DFT results

[PET-MAD-S 1.6 (machine-learned potential)] SnGeSi14 (P-42m), -1.5% uniaxial strain along [100]: cell volume per atom = 21.0 Å³ per atom